Calculated properties

Task: estimate the DFT (LDA) result for the Pd2Au3In8(100) surface (Cmmm, no. 65) (9.2 Å thin film).
Answer: surface energy per unit area 0.89 J/m2

Task: estimate the DFT-HSE06 result for sulfur replacing bromine (site 1 of 2) in Sc4BBr3Cl2 (P-1, no. 2) (on 1 of 9 sublattice sites).
Answer: electronic density of states near the Fermi level (within about 0.4 eV) 0.285 states/eV per atom

Q: What does DFT-r2SCAN give for strontium replacing zirconium in K2NiF4-type Ba2ZrO4 (on 1 of 5 sublattice sites)?
A: The unit cell dimension a is 4.299 Å, the c-axis length is 13.35 Å, the mean dopant-site bond length (CN = 6) is 2.348 Å and the lattice volume change on a per-atom basis is 4.028 %.

Task: estimate the DFT (LDA) result for the In3Se(10-10) surface (R-3m, no. 166) (4.5 Å thin film).
Answer: vacuum work function 4.39 eV

Task: estimate the DD-r2SCANH result for S substituting for Br (site 2 of 2) in Cs5HBr4 (Fmmm) (1 in 12) (remark: doubtful: the cells may differ in a second way, such as a distortion that only some of them made, so their differences needn't come from the stated change).
Answer: calculated largest energy gap near the Fermi level 2.367 eV

Task: estimate the r2SCAN+rVV10 result for a two-dimensional (2D) nanosheet of HfSeH2 (R-3m, no. 166) (1-layer slab).
Answer: electron affinity χ 4.67 eV

Q: What does DFT (LDA) give for fluorine replacing carbon in AgBC4N4 (P-43m, no. 215) (on 1 of 12 sublattice sites) (remark: doubtful: it includes the strain energy of another functional's geometry)?
A: The energy of substitution is 1.42 eV.

Q: What does DFT-r2SCAN give for BaV2O6 (C2/m, no. 12)?
A: The atomic volume is 16.8 Å3/atom.

Task: estimate the PET-OMat-S (machine-learned potential) result for the L12 VCo3(111) surface (4.0 Å thin film).
Answer: surface energy per unit area 2.42 J/m2

Q: What does r2SCAN+rVV10 give for indium replacing gold (8-fold site) in Ca2Au3Zn4Sn (C222, no. 21) (on 1 of 9 sublattice sites)?
A: The energy of substitution is 0.46 eV.

Task: estimate the DFT-PBEsol result for a neutral missing scandium atom (site 3 of 3) in Sc5PtNi4 (P4/mmm, no. 123) (40-atom cell, μi = μi(pure element)).
Answer: formation energy 2.93 eV

Task: estimate the DFT-r2SCAN result for the Si3C2Ge(100) surface (Pmn2_1, no. 31) (4.7 Å thin film).
Answer: calculated band gap 0.00 eV

Task: estimate the DFT (LDA) result for silicon replacing carbon (5-fold site) in CsNaC2 (Pbcm, no. 57) (on 1 of 16 sublattice sites).
Answer: calculated largest energy gap near the Fermi level 2.267 eV and calculated electronic gap between occupied and empty levels 2.267 eV

Task: estimate the DFT (LDA) result for a neutral mercury self-interstitial in MgHg3Se2Te2 (Cmm2, no. 35) (32-atom cell, μi = μi(pure element)) (remark: doubtful).
Answer: formation energy 1.33 eV

Task: estimate the DFT-HSE06 result for the (11-20) surface of V3WAl2C2 (P3m1) (5.8 Å film).
Answer: electronic density of states near the Fermi level (within about 0.2 eV) 0.416 states/eV per atom

Task: estimate the DFT-r2SCAN result for antimony replacing bismuth (next to 4 Bi and 8 Th) in ThBi (Imma, no. 74) (on 1 of 16 sublattice sites).
Answer: electronic density of states near the Fermi level (within about 0.4 eV) 0.922 states/eV per atom

Q: What does r2SCAN+D4 give for a neutral missing indium atom (site 5 of 6) in In6Ga2P3As5 (P1, no. 1) (32-atom cell, μi = μi(pure element)) (remark: doubtful: it includes the strain energy of another functional's geometry)?
A: The formation energy is 4.23 eV.

Q: What does MS-PBEl give for Sr3Mg2 (P4/mmm, no. 123)?
A: The calculated band gap is 0.00 eV.

Task: estimate the DFT-r2SCAN result for gallium replacing indium in CuInSn2 (P4/mmm, no. 123) (25% Ga doping).
Answer: lattice volume change on a per-atom basis -2.393 %

Task: estimate the r2SCAN+rVV10 result for Zr2Cr3Si (P63/mmc).
Answer: electronic density of states near the Fermi level (within about 0.4 eV) 0.861 states/eV per atom

Q: What does DFT-PBEsol give for the Zr3O(11-20) surface (P6_322, no. 182) (14.0 Å thin film)?
A: The surface energy per unit area is 2.31 J/m2.

Task: estimate the DFT-r2SCAN result for a neutral missing titanium atom in a sheet of HfTi2Te6 (36 atoms/cell).
Answer: vacuum work function 5.48 eV

Task: estimate the r2SCAN-L result for a neutral missing radium atom in Ra2VNbO6 (Fm-3m, no. 225) (30-atom cell, μi = μi(pure element)) (remark: not the ground state; doubtful: it includes the strain energy of another functional's geometry).
Answer: formation energy 4.57 eV

Task: estimate the DFT-r2SCAN result for a neutral missing palladium atom (site 3 of 3) in RhPd3Ge4 (Pm, no. 6) (32-atom cell, μi = μi(pure element)).
Answer: formation energy 1.82 eV

Q: What does DFT-r2SCAN give for a neutral W vacancy (site 1 of 2) in W3Cr2N5 (P-6m2) (40-atom cell, from the pure elements)?
A: The formation energy is -1.30 eV.

Q: What does DFT-HSE06 give for the LaNi4Si2(101) surface (I4/mcm, no. 140) (12.8 Å thin film) (remark: doubtful: it includes the strain energy of another functional's geometry)?
A: The surface energy per unit area is 1.57 J/m2.

Task: estimate the DFT (LDA) result for the LaRuNiAs2(100) surface (P4/nmm, no. 129) (8.5 Å thin film).
Answer: calculated band gap 0.00 eV

Q: What does DFT (LDA) give for a neutral Ge interstitial in Sn3Ge8C3 (Cm) (42-atom cell, from the pure elements) (remark: doubtful: it includes the strain energy of another functional's geometry)?
A: The formation energy is 1.25 eV.

Task: estimate the DFT-HSE06 result for CaMg6Y2 (P6/mmm, no. 191).
Answer: electronic density of states near the Fermi level (within about 0.2 eV) 0.698 states/eV per atom

Q: What does DFT (LDA) give for chlorine replacing sulfur (4-fold site) in Sc3S4 (P-1, no. 2) (on 1 of 16 sublattice sites) (remark: doubtful: it includes the strain energy of another functional's geometry)?
A: The energy of substitution is -0.03 eV.

Task: estimate the DFT-r2SCAN result for FeCo4Ni2Pd (Pm, no. 6).
Answer: atomic volume 11.5 Å3/atom

Task: estimate the DFT-HSE06 result for Hf substituting for Zr (14-fold site) in Zr3AlN (Cmcm) (1 in 18).
Answer: energy of substitution 0.11 eV